First-principles data

| Formula | Space group | Functional | Result |
|---|---|---|---|
| FeB4O7 | P21/m, No. 11 | r2SCAN+U | electrons per atom (filled shells, Fe 3d) 6.2; band centre from the valence band top (filled shells, Fe 3d) -3.44 eV; electrons per atom (filled shells, B 2p) 1.1; band centre from the valence band top (filled shells, B 2p) -7.83 eV; electrons per atom (filled shells, O 2p) 4.9; band centre from the valence band top (filled shells, O 2p) -5.58 eV |
| Ca2YAu2 | P4/mbm, No. 127 | r2SCAN meta-GGA | electrons per atom (filled shells, Y 4d) 2.3; band centre from the Fermi level (filled shells, Y 4d) -1.67 eV; electrons per atom (filled shells, Au 5d) 9.7; band centre from the Fermi level (filled shells, Au 5d) -4.93 eV |
| MgCoRhGe | F-43m, No. 216 | r2SCAN meta-GGA | electrons per atom (filled shells, Co 3d) 8.0; band centre from the Fermi level (filled shells, Co 3d) -1.90 eV; electrons per atom (filled shells, Rh 4d) 8.7; band centre from the Fermi level (filled shells, Rh 4d) -2.92 eV; electrons per atom (filled shells, Ge 4s) 1.4; band centre from the Fermi level (filled shells, Ge 4s) -9.91 eV |
| AgIBr4 | C2/c, No. 15 | r2SCAN+rVV10 | electrons per atom (filled shells, Ag 4d) 9.9; band centre from the valence band top (filled shells, Ag 4d) -1.90 eV; electrons per atom (filled shells, I 5p) 4.2; band centre from the valence band top (filled shells, I 5p) -3.80 eV; electrons per atom (filled shells, Br 4p) 5.3; band centre from the valence band top (filled shells, Br 4p) -1.91 eV |
| La2HfO5 | Cmcm | r2SCAN meta-GGA | electrons per atom (filled shells, O 2p) 4.8; band centre from the valence band top (filled shells, O 2p) -1.49 eV |
| Ba8RhAs3Br4 | R-3m, No. 166 | r2SCAN+rVV10 | electrons per atom (filled shells, As 4p) 5.0; band centre from the valence band top (filled shells, As 4p) -0.37 eV; electrons per atom (filled shells, Br 4p) 5.8; band centre from the valence band top (filled shells, Br 4p) -4.14 eV |
| Ra(H2S)(SH)2 | Pmc21, No. 26 | r2SCAN+rVV10 | electrons per atom (filled shells, H 1s) 0.6; band centre from the valence band top (filled shells, H 1s) -5.27 eV; electrons per atom (filled shells, S 3p) 4.9; band centre from the valence band top (filled shells, S 3p) -1.73 eV |
| C13H18N2OS | Cc, No. 9 | r2SCAN+rVV10 | electrons per atom (filled shells, C 2p) 2.8; band centre from the valence band top (filled shells, C 2p) -5.47 eV; electrons per atom (filled shells, H 1s) 0.7; band centre from the valence band top (filled shells, H 1s) -5.83 eV; electrons per atom (filled shells, O 2p) 4.2; band centre from the valence band top (filled shells, O 2p) -5.00 eV |
| BaAg2SbCl8 | P-1, No. 2 | r2SCAN+rVV10 | electrons per atom (filled shells, Ag 4d) 9.8; band centre from the Fermi level (filled shells, Ag 4d) -2.47 eV; electrons per atom (filled shells, Ba 5p) 6.0; band centre from the Fermi level (filled shells, Ba 5p) -12.07 eV; electrons per atom (filled shells, Sb 5s) 1.8; band centre from the Fermi level (filled shells, Sb 5s) -8.38 eV |
| La2Cu4ZnSi3 | P-4m2, No. 115 | r2SCAN meta-GGA | electrons per atom (filled shells, Zn 3d) 10; band centre from the Fermi level (filled shells, Zn 3d) -7.41 eV; electrons per atom (filled shells, Si 3p) 3.3; band centre from the Fermi level (filled shells, Si 3p) -2.88 eV |
| TaNbMo2B4 | Amm2, No. 38 | r2SCAN meta-GGA | electrons per atom (filled shells, B 2p) 2.5; band centre from the Fermi level (filled shells, B 2p) -5.13 eV |
| Cs2Ru(NO)Cl5·2H2O | P21/c, No. 14 | r2SCAN meta-GGA | electrons per atom (filled shells, N 2p) 2.6; band centre from the valence band top (filled shells, N 2p) -8.14 eV; electrons per atom (filled shells, H 1s) 0.4; band centre from the valence band top (filled shells, H 1s) -7.40 eV; electrons per atom (filled shells, Cl 3p) 5.5; band centre from the valence band top (filled shells, Cl 3p) -1.92 eV |